We ran r2SCAN + spin-orbit coupling on Ba4HfAs4 [P42/nmc] and found that its valence-band spin splitting is 0.00 meV, its coefficient α of the SOC-induced valence-band spin splitting is 0.00 eV Å, its spin splitting Δ$_{CB}$ is 0.00 meV and its spin-splitting coefficient α$_{CB}$ is 0.00 eV Å.
When Ba$_2$OS [#36] is calculated with r2SCAN + spin-orbit coupling, the valence-band spin splitting is 29 meV, the coefficient α of the SOC-induced valence-band spin splitting is 0.19 eV Å and the spin splitting Δ$_{CB}$ is 0.00 meV.
We ran r2SCAN + spin-orbit coupling on Cu$_2$SrGeS$_4$ [#31] and found that its valence-band spin splitting is 0.00 meV and its spin splitting Δ$_{CB}$ is 0.00 meV.
When BaAuH2 [P21/c] is calculated with r2SCAN + spin-orbit coupling, the valence-band spin splitting is 0.00 meV, the coefficient α of the SOC-induced valence-band spin splitting is 0.00 eV Å, the spin splitting Δ$_{CB}$ is 0.00 meV and the spin-splitting coefficient α$_{CB}$ is 0.00 eV Å.
We ran r2SCAN + spin-orbit coupling on C$_3$H$_5$ClN$_2$O [#14] and found that its valence-band spin splitting is 0.00 meV, its coefficient α of the SOC-induced valence-band spin splitting is 0.00 eV Å, its spin splitting Δ$_{CB}$ is 0.00 meV and its spin-splitting coefficient α$_{CB}$ is 0.00 eV Å.
When InSbF$_4$ [#14] is calculated with r2SCAN + spin-orbit coupling, the valence-band spin splitting is 0.00 meV, the coefficient α of the SOC-induced valence-band spin splitting is 0.00 eV Å, the spin splitting Δ$_{CB}$ is 0.00 meV and the spin-splitting coefficient α$_{CB}$ is 0.00 eV Å.
When BaRbCl$_3$ [#161] is calculated with r2SCAN + spin-orbit coupling, the valence-band spin splitting is 0.00 meV and the spin splitting Δ$_{CB}$ is 0.00 meV.
When BiCaTlI$_6$ [#149] is calculated with r2SCAN + spin-orbit coupling, the valence-band spin splitting is 200 meV, the coefficient α of the SOC-induced valence-band spin splitting is 0.84 eV Å, the spin splitting Δ$_{CB}$ is 120 meV and the spin-splitting coefficient α$_{CB}$ is 0.81 eV Å.
We ran r2SCAN + spin-orbit coupling on TaY$_2$LaO$_7$ [#63] and found that its valence-band spin splitting is 0.00 meV, its coefficient α of the SOC-induced valence-band spin splitting is 0.00 eV Å, its spin splitting Δ$_{CB}$ is 0.00 meV and its spin-splitting coefficient α$_{CB}$ is 0.00 eV Å.
We ran r2SCAN + spin-orbit coupling on CuSrAs [#109] and found that its valence-band spin splitting is 16 meV, its spin splitting Δ$_{CB}$ is 5 meV and its spin-splitting coefficient α$_{CB}$ is 0.19 eV Å.
When VFrOCl$_4$ [#5] is calculated with r2SCAN + spin-orbit coupling, the valence-band spin splitting is 4 meV and the spin splitting Δ$_{CB}$ is 1 meV.
When Sr3Sc2TeO9 [P-3m1] is calculated with r2SCAN + spin-orbit coupling, the valence-band spin splitting is 0.00 meV, the coefficient α of the SOC-induced valence-band spin splitting is 0.00 eV Å, the spin splitting Δ$_{CB}$ is 0.00 meV and the spin-splitting coefficient α$_{CB}$ is 0.00 eV Å.
When C$_{24}$H$_{31}$KN$_4$O$_{16}$ [#2] is calculated with r2SCAN + spin-orbit coupling, the valence-band spin splitting is 0.00 meV, the coefficient α of the SOC-induced valence-band spin splitting is 0.00 eV Å, the spin splitting Δ$_{CB}$ is 0.00 meV and the spin-splitting coefficient α$_{CB}$ is 0.00 eV Å.
We ran r2SCAN + spin-orbit coupling on MgLaNaTeO$_6$ [#11] and found that its valence-band spin splitting is 0.00 meV, its coefficient α of the SOC-induced valence-band spin splitting is 0.00 eV Å, its spin splitting Δ$_{CB}$ is 0.00 meV and its spin-splitting coefficient α$_{CB}$ is 0.00 eV Å.
When Ba$_7$PtB$_6$O$_{18}$ [#148] is calculated with r2SCAN + spin-orbit coupling, the valence-band spin splitting is 0.00 meV, the coefficient α of the SOC-induced valence-band spin splitting is 0.00 eV Å, the spin splitting Δ$_{CB}$ is 0.00 meV and the spin-splitting coefficient α$_{CB}$ is 0.00 eV Å.
When Ba$_2$Te$_3$O$_8$ [#15] is calculated with r2SCAN + spin-orbit coupling, the valence-band spin splitting is 0.00 meV, the coefficient α of the SOC-induced valence-band spin splitting is 0.00 eV Å, the spin splitting Δ$_{CB}$ is 0.00 meV and the spin-splitting coefficient α$_{CB}$ is 0.00 eV Å.
When SrAg$_2$C$_2$O$_6$ [#147] is calculated with r2SCAN + spin-orbit coupling, the valence-band spin splitting is 0.00 meV, the coefficient α of the SOC-induced valence-band spin splitting is 0.00 eV Å, the spin splitting Δ$_{CB}$ is 0.00 meV and the spin-splitting coefficient α$_{CB}$ is 0.00 eV Å.
We ran r2SCAN + spin-orbit coupling on PbCs$_6$F$_8$ [#148] and found that its valence-band spin splitting is 0.00 meV, its coefficient α of the SOC-induced valence-band spin splitting is 0.00 eV Å, its spin splitting Δ$_{CB}$ is 0.00 meV and its spin-splitting coefficient α$_{CB}$ is 0.00 eV Å.
We ran r2SCAN + spin-orbit coupling on BaAgAuGeSe4 [C2] and found that its valence-band spin splitting is 0.00 meV, its coefficient α of the SOC-induced valence-band spin splitting is 0.10 eV Å, its spin splitting Δ$_{CB}$ is 5 meV and its spin-splitting coefficient α$_{CB}$ is 0.16 eV Å.
When O3-NaScO2 [R-3m] is calculated with r2SCAN + spin-orbit coupling, the valence-band spin splitting is 0.00 meV, the coefficient α of the SOC-induced valence-band spin splitting is 0.00 eV Å, the spin splitting Δ$_{CB}$ is 0.00 meV and the spin-splitting coefficient α$_{CB}$ is 0.00 eV Å.
When LiCa2InGe2 [Pnma] is calculated with r2SCAN + spin-orbit coupling, the valence-band spin splitting is 0.00 meV, the coefficient α of the SOC-induced valence-band spin splitting is 0.00 eV Å, the spin splitting Δ$_{CB}$ is 0.00 meV and the spin-splitting coefficient α$_{CB}$ is 0.00 eV Å.
We ran r2SCAN + spin-orbit coupling on Li2PtPoO6 [Pnn2] and found that its valence-band spin splitting is 25 meV, its coefficient α of the SOC-induced valence-band spin splitting is 0.16 eV Å, its spin splitting Δ$_{CB}$ is 8 meV and its spin-splitting coefficient α$_{CB}$ is 0.20 eV Å.
We ran r2SCAN + spin-orbit coupling on bismuth selenide [#12] and found that its valence-band spin splitting is 0.00 meV, its coefficient α of the SOC-induced valence-band spin splitting is 0.00 eV Å, its spin splitting Δ$_{CB}$ is 0.00 meV and its spin-splitting coefficient α$_{CB}$ is 0.00 eV Å.
We ran r2SCAN + spin-orbit coupling on ThK$_2$S$_3$ [#12] and found that its valence-band spin splitting is 0.00 meV, its coefficient α of the SOC-induced valence-band spin splitting is 0.00 eV Å, its spin splitting Δ$_{CB}$ is 0.00 meV and its spin-splitting coefficient α$_{CB}$ is 0.00 eV Å.
When ZnB9N [R-3m] is calculated with r2SCAN + spin-orbit coupling, the valence-band spin splitting is 0.00 meV, the coefficient α of the SOC-induced valence-band spin splitting is 0.00 eV Å, the spin splitting Δ$_{CB}$ is 0.00 meV and the spin-splitting coefficient α$_{CB}$ is 0.00 eV Å.
When KAgTeF6 [P3] is calculated with r2SCAN + spin-orbit coupling, the valence-band spin splitting is 170 meV, the spin splitting Δ$_{CB}$ is 72 meV and the spin-splitting coefficient α$_{CB}$ is 0.31 eV Å.
We ran r2SCAN + spin-orbit coupling on palladium sulfite [#12] and found that its valence-band spin splitting is 0.00 meV, its coefficient α of the SOC-induced valence-band spin splitting is 0.00 eV Å, its spin splitting Δ$_{CB}$ is 0.00 meV and its spin-splitting coefficient α$_{CB}$ is 0.00 eV Å.
We ran r2SCAN + spin-orbit coupling on niobium dioxyfluoride [#74] and found that its valence-band spin splitting is 0.00 meV, its coefficient α of the SOC-induced valence-band spin splitting is 0.00 eV Å, its conduction-band spin-orbit splitting Δ$_{SO}$ is 0.13 eV, its spin splitting Δ$_{CB}$ is 0.00 meV and its spin-splitting coefficient α$_{CB}$ is 0.00 eV Å.
When TaNa$_2$RbO$_4$ [#121] is calculated with r2SCAN + spin-orbit coupling, the valence-band spin splitting is 0.00 meV and the spin splitting Δ$_{CB}$ is 0.00 meV.
We ran r2SCAN + spin-orbit coupling on cadmium sulfide [#160] and found that its valence-band spin splitting is 0.00 meV and its spin splitting Δ$_{CB}$ is 0.00 meV.
When ZnCaAs [#12] is calculated with r2SCAN + spin-orbit coupling, the valence-band spin splitting is 0.00 meV, the coefficient α of the SOC-induced valence-band spin splitting is 0.00 eV Å, the spin splitting Δ$_{CB}$ is 0.00 meV and the spin-splitting coefficient α$_{CB}$ is 0.00 eV Å.
We ran r2SCAN + spin-orbit coupling on ZnCdBa$_2$O$_2$Se$_2$ [#156] and found that its valence-band spin splitting is 0.00 meV, its spin splitting Δ$_{CB}$ is 0.00 meV and its spin-splitting coefficient α$_{CB}$ is 0.17 eV Å.